According to r²SCAN, a pair made of interstitial O and interstitial H in indium gallium zinc oxide (P2/m) (Ga and Zn ordered in rows, charge +1, C1 symmetry, local vibrational mode: the 4th highest of 4, a bend or wag of H across its bond to O) has a change in harmonic wavenumber upon deuteration at the defect's H site of -241.0 1/cm, a H/D wavenumber ratio in the harmonic approximation on deuteration of the defect of 1.334 and a ν_harm(¹⁸O) − ν_harm(¹⁶O) for isotopic substitution of the defect O of -9.2 1/cm.